{"compound": "gas-phase dissociative ionization e⁻ + isoprene → CH3CCH2 + C2H3⁺ + 2 e⁻", "system": "parent molecule: 2-methyl-1,3-butadiene", "method": "B2GP-PLYP-D3(BJ)//ωB97X-D3(BJ)", "remark": "this method's mean absolute error is over its lab check's limit", "reaction threshold energy from thermochemistry at 0 K [eV]": 13.35}
{"compound": "polar dissociation of an isolated SnClBr3 molecule to SnClBr2⁺ and Br⁻ by electron impact", "method": "B2GP-PLYP-D3(BJ)//ωB97X-D3(BJ)", "remark": "not checked against measurements", "reaction threshold energy from thermochemistry at 0 K [eV]": 8.08}
{"compound": "the gas-phase dissociative electron attachment e⁻ + MoCpCl(CO)3 → MoCl(CO)3 + Cp⁻", "method": "r2SCAN-D4//ωB97X-D3(BJ)", "remark": "not checked against measurements", "reaction threshold energy from thermochemistry at 0 K [eV]": 1.43}
{"compound": "gas-phase ion-pair formation e⁻ + mmp → Me2CO⁺ + CH2OMe⁻ (rearranged) + e⁻", "system": "parent molecule: 1-methoxy-2-methyl-2-propoxyl radical", "method": "CCSD(T)//ωB97X-D3(BJ)", "remark": "not checked against measurements", "reaction threshold energy from thermochemistry at 0 K [eV]": 7.83}
{"compound": "the gas-phase dissociative ionization e⁻ + CoF4 → CoF3⁺ + F + 2 e⁻", "method": "PBE0-D3(BJ)//ωB97X-D3(BJ)", "remark": "not checked against measurements; a ground state's spin is unsure", "reaction threshold energy from thermochemistry at 0 K [eV]": 14.75}
{"compound": "the gas-phase dissociative electron attachment e⁻ + V(O)Me → VO + CH3⁻", "method": "ωB97M-V//ωB97X-D3(BJ)", "remark": "not checked against measurements", "reaction threshold energy from thermochemistry at 0 K [eV]": 2.35}
{"compound": "the gas-phase dissociative electron attachment e⁻ + GeCl3(OCH2CF3) → GeCl3⁻ + OCH2CF3", "method": "PBE0-D3(BJ)//ωB97X-D3(BJ)", "remark": "not checked against measurements", "reaction threshold energy from thermochemistry at 0 K [eV]": -0.33}
{"compound": "CO⁺ + RuI(CO) + 2e⁻ fragmentation channel of gas-phase RuI(CO)2 under electron impact", "method": "r2SCAN-D4//ωB97X-D3(BJ)", "remark": "not checked against measurements; a ground state's spin is unsure", "reaction threshold energy from thermochemistry at 0 K [eV]": 16.37}
{"compound": "gas-phase dissociative ionization e⁻ + Mo(acac) → Mo + acac⁺ (rearranged) + 2 e⁻", "system": "acac: acetylacetonato", "method": "PBE0-D3(BJ)//ωB97X-D3(BJ)", "remark": "not checked against measurements; a ground state's spin is unsure", "reaction threshold energy from thermochemistry at 0 K [eV]": 11.39}
{"compound": "gas-phase ion-pair formation e⁻ + Ir(iPr-amd) → Ir⁻ + iPr-amd⁺ (rearranged) + e⁻", "system": "iPr-amd: N,N'-diisopropylacetamidinato", "method": "B2GP-PLYP-D3(BJ)//ωB97X-D3(BJ)", "remark": "not checked against measurements", "reaction threshold energy from thermochemistry at 0 K [eV]": 7.38}
{"compound": "gas-phase dissociative electron attachment e⁻ + InMe(NH2)2 → In(NH2)2 + CH3⁻", "method": "B2GP-PLYP-D3(BJ)//ωB97X-D3(BJ)", "remark": "not checked against measurements", "reaction threshold energy from thermochemistry at 0 K [eV]": 2.72}
{"compound": "the gas-phase ion-pair formation e⁻ + Mo(Me-amd)2 → Mo(Me-amd)⁺ + Me-amd⁻ + e⁻", "system": "Me-amd: N,N'-dimethylacetamidinato", "method": "r2SCAN-D4//ωB97X-D3(BJ)", "remark": "not checked against measurements", "reaction threshold energy from thermochemistry at 0 K [eV]": 8.23}
{"compound": "dissociative electron attachment to gas-phase GeH3(NCO) yielding H⁻ and GeH2(NCO)", "method": "PBE0-D3(BJ)//ωB97X-D3(BJ)", "remark": "not checked against measurements", "reaction threshold energy from thermochemistry at 0 K [eV]": 2.80}
{"compound": "the gas-phase dissociative electron attachment e⁻ + AuMe(PF3) → Au(PF3) + CH3⁻", "method": "PBE0-D3(BJ)//ωB97X-D3(BJ)", "remark": "not checked against measurements", "reaction threshold energy from thermochemistry at 0 K [eV]": 3.34}
{"compound": "gas-phase reaction e + SeHF → SeF + H⁺ + 2e", "method": "CCSD(T)//ωB97X-D3(BJ)", "remark": "not checked against measurements", "reaction threshold energy from thermochemistry at 0 K [eV]": 16.67}
{"compound": "gas-phase ion-pair formation e⁻ + InMe(OAc) → InMe⁺ + OAc⁻ + e⁻", "method": "r2SCAN-D4//ωB97X-D3(BJ)", "remark": "not checked against measurements", "reaction threshold energy from thermochemistry at 0 K [eV]": 7.19}
{"compound": "the gas-phase dissociative electron attachment e⁻ + Zn(O2CH)2 → Zn(O2CH) + O2CH⁻", "method": "PBE0-D3(BJ)//ωB97X-D3(BJ)", "remark": "not checked against measurements", "reaction threshold energy from thermochemistry at 0 K [eV]": 0.95}
{"compound": "gas-phase dissociative electron attachment e⁻ + Hf(OMe)3 → Hf(OMe)2⁻ + OCH3", "method": "B2GP-PLYP-D3(BJ)//ωB97X-D3(BJ)", "remark": "not checked against measurements", "reaction threshold energy from thermochemistry at 0 K [eV]": 4.78}
{"compound": "gas-phase dissociative electron attachment e⁻ + LaMeCl2 → LaMeCl⁻ + Cl", "method": "PBE0-D3(BJ)//ωB97X-D3(BJ)", "remark": "not checked against measurements", "reaction threshold energy from thermochemistry at 0 K [eV]": 4.32}
{"compound": "gas-phase dissociative ionization e⁻ + Rh(MeCp)(cod) → Rh(MeCp)⁺ + cod + 2 e⁻", "system": "cod: 1,5-cyclooctadiene", "method": "B2GP-PLYP-D3(BJ)//ωB97X-D3(BJ)", "remark": "not checked against measurements", "reaction threshold energy from thermochemistry at 0 K [eV]": 10.44}
{"compound": "gas-phase DEA pathway from SbCl2(SH) to the fragment anion SH⁻ and its neutral counterpart SbCl2", "method": "CCSD(T)//ωB97X-D3(BJ)", "remark": "not checked against measurements", "reaction threshold energy from thermochemistry at 0 K [eV]": 0.32}
{"compound": "dissociative electron attachment to gas-phase SiCl4 yielding Cl⁻ and SiCl3", "method": "r2SCAN-D4//ωB97X-D3(BJ)", "remark": "not checked against measurements", "reaction threshold energy from thermochemistry at 0 K [eV]": 0.96}
{"compound": "gas-phase reaction e + CoF2Cl → CoFCl + F⁺ + 2e", "method": "PBE0-D3(BJ)//ωB97X-D3(BJ)", "remark": "not checked against measurements", "reaction threshold energy from thermochemistry at 0 K [eV]": 20.43}
{"compound": "gas-phase ion-pair formation e⁻ + HiPr-amd → CH3CHNC(CH3)NHCH(CH3)2⁺ + CH3⁻ + e⁻", "system": "parent molecule: N,N'-diisopropylacetamidine", "method": "r2SCAN-D4//ωB97X-D3(BJ)", "remark": "not checked against measurements", "reaction threshold energy from thermochemistry at 0 K [eV]": 8.22}
{"compound": "gas-phase EI fragmentation HfCl3Br + e⁻ → [HfCl2Br]⁺ + Cl + 2e⁻", "method": "PBE0-D3(BJ)//ωB97X-D3(BJ)", "remark": "not checked against measurements", "reaction threshold energy from thermochemistry at 0 K [eV]": 12.86}
{"compound": "gas-phase dissociative electron attachment e⁻ + PH2(NEtMe) → PH2⁻ + NEtMe", "method": "CCSD(T)//ωB97X-D3(BJ)", "remark": "not checked against measurements", "reaction threshold energy from thermochemistry at 0 K [eV]": 1.56}
{"compound": "gas-phase dissociative electron attachment e⁻ + InMe3(NCMe) → InMe2(NCMe) + CH3⁻", "system": "NCMe: acetonitrile", "method": "ωB97M-V//ωB97X-D3(BJ)", "remark": "not checked against measurements", "reaction threshold energy from thermochemistry at 0 K [eV]": 2.79}
{"compound": "polar dissociation of an isolated MoF(OH) molecule to Mo(OH)⁺ and F⁻ by electron impact", "method": "PBE0-D3(BJ)//ωB97X-D3(BJ)", "remark": "not checked against measurements", "reaction threshold energy from thermochemistry at 0 K [eV]": 9.62}
{"compound": "the gas-phase ion-pair formation e⁻ + MoO2Cl(NEt2) → MoO2Cl⁻ + NEt2⁺ (rearranged) + e⁻", "method": "ωB97M-V//ωB97X-D3(BJ)", "remark": "not checked against measurements; a ground state's spin is unsure", "reaction threshold energy from thermochemistry at 0 K [eV]": 6.08}
{"compound": "gas-phase ion-pair formation e⁻ + CuCl(NMe3) → CuCl⁻ + NMe3⁺ + e⁻", "method": "PBE0-D3(BJ)//ωB97X-D3(BJ)", "remark": "not checked against measurements", "reaction threshold energy from thermochemistry at 0 K [eV]": 8.02}
{"compound": "the gas-phase dissociative ionization e⁻ + SiF3(SH) → SiF2(SH) + F⁺ + 2 e⁻", "method": "B2GP-PLYP-D3(BJ)//ωB97X-D3(BJ)", "remark": "not checked against measurements", "reaction threshold energy from thermochemistry at 0 K [eV]": 24.16}
{"compound": "the gas-phase dissociative ionization e⁻ + TaHCl2 → TaCl2⁺ + H + 2 e⁻", "method": "CCSD(T)//ωB97X-D3(BJ)", "remark": "not checked against measurements", "reaction threshold energy from thermochemistry at 0 K [eV]": 10.87}